TaNb2Mo3 [Pmma, No. 51]
functional: r2SCAN+SOC
calculated energy gap: 0.00 eV

ordered SrSe0.8Te0.2 [I4/m, No. 87], (001) face, 9.4-Å-thick slab
functional: HSE06 hybrid DFT
IP: 5.01 eV

Zr2Sn3S7Se3 [Cm, No. 8]
functional: r2SCAN+D3(BJ)
electron effective mass: 0.85 m_0

CoNi2Al2 [R-3m, No. 166]
functional: MACE-MPA-0 (machine-learned potential)
Hill shear modulus: 65.24 GPa
Young's modulus E in the Hill approximation: 171.4 GPa
elastic stiffness c11: 247.6 GPa
elastic stiffness c12: 105.3 GPa
elastic stiffness c13: 84.65 GPa
elastic stiffness c33: 340.8 GPa

Sc2SnN [P63/mmc, No. 194]
functional: r2SCAN meta-GGA
volume: 16.9 Å³/atom

MnAlF5 [Cmcm, No. 63], germanium on the aluminum site (Ge_Al), 1/6 substitution
functional: RS-DDH
maximum local spin moment: 4.682 μ_B

SnWMoS6, neutral sulfur vacancy (V_S) (next to 1 Mo and 2 Sn) in a sheet, 27-atom supercell
functional: DFT (PBEsol)
remark: doubtful: the moment doesn't fit the electron count, so bands are partly filled on this k-mesh
total magnetic moment per cell: 0.500 μ_B
maximum local spin moment: 0.232 μ_B

Cs4HF3 [Pm-3m, No. 221], neutral cesium vacancy (V_Cs) (next to 6 F), 32-atom simulation cell, with respect to the elemental phases
functional: DFT (PBEsol)
E_form: 3.20 eV

Sc2Ge2Se5 [Cm, No. 8], (010) face, 10.9-Å-thick slab
functional: HISS
IP: 5.64 eV

Ti3Te2Se2 [Pm, No. 6], bromine on the selenium site (Br_Se) (site 2 of 4), 12.5% Br doping
functional: DFT (PBEsol)
average DOS within approximately ±0.4 eV of the Fermi level: 0.623 states/eV per atom

YTi2S4I [P4/mmm, No. 123]
functional: r2SCAN meta-GGA
volume: 25.8 Å³/atom

Hf5TiCuTe2 [Amm2, No. 38]
functional: vdW-DF2
remark: doubtful: it includes the strain energy of another functional's geometry
ΔH_mix relative to Hf6CuTe2 (P-62m) and Ti6CuTe2 (P-62m): 14.56 meV atom⁻¹

Sc6CuTeSe [P-6, No. 174]
functional: LAK
remark: doubtful: it includes the strain energy of another functional's geometry
ΔH_mix relative to Sc6CuTe2 (P-62m) and Sc6CuSe2 (P-62m): 3.863 meV atom⁻¹

CuAl8, slab cut parallel to the (100) plane, t_film ≈ 8 Å, surface ∥ parent {110}_cubic, outermost Al → Co
functional: HSE06 hybrid DFT
calculated energy gap: 0.00 eV

YScCu, (110) film, about 12 Å thick (on the ordered crystal's own axes), with Zn for the outermost Cu
functional: DFT (PBEsol)
average nearest-neighbour interatomic distance: 2.797 Å
thickness excluding van der Waals radii: 9.407 Å
separation between a replacement atom and the closest atom in the rest of the thin film: 2.795 Å

Ca2AuBi [Fm-3m, No. 225], (110) face, 10.6-Å-thick slab
functional: DFT-LDA
electron affinity: 3.46 eV

HfCuZn [P-6m2, No. 187], (11-20) face, 12.8-Å-thick slab
functional: TASK
WF: 4.27 eV

Cs2CaClI3 [Immm], (010) surface, 9.1 Å film
functional: HSEsol
calculated energy gap: 4.41 eV

SrO4Cl2 [Ccce, No. 68], atomically thin sheet, 2-layer stack
functional: r2SCAN+rVV10
IP: 4.84 eV

Nb3CN2 [P21, No. 4], (010) face, 15.6-Å-thick slab
functional: TASK
average DOS within approximately ±0.2 eV of the Fermi level: 0.333 states/eV per atom

TaVMoC2 [R3m, No. 160], neutral antisite vanadium on the molybdenum sublattice, 35-atom supercell
functional: HSE06 hybrid DFT
average DOS within approximately ±0.4 eV of the Fermi level: 0.474 states/eV per atom

Sc2Ni4GaGe3 [P-4m2, No. 115], indium on the germanium site (In_Ge) (4-fold site), 1/12 substitution
functional: r2SCAN-L
remark: doubtful: it includes the strain energy of another functional's geometry
substitution energy: 0.87 eV

Fe2Ir9Rh [P4/mmm], neutral Ir-on-Fe antisite, 48-atom cell
functional: r2SCAN meta-GGA
average DOS within approximately ±0.4 eV of the Fermi level: 0.907 states/eV per atom
spin polarization P close to the Fermi level: 9.10 %
total magnetic moment per cell: 22.01 μ_B
maximum local spin moment: 3.258 μ_B

V4CrMn [P4/mmm]
functional: mBEEF
average DOS within approximately ±0.4 eV of the Fermi level: 0.877 states/eV per atom